MACE-MPA-0 (machine-learned potential) predicts that Ta2NbAu6Ga3 (#65) (remark: doubtful: the cell and its end members may not have kept one structure) has a mixing enthalpy with respect to P4/mmm NbAu2Ga and P4/mmm TaAu2Ga of 1.511 meV atom⁻¹.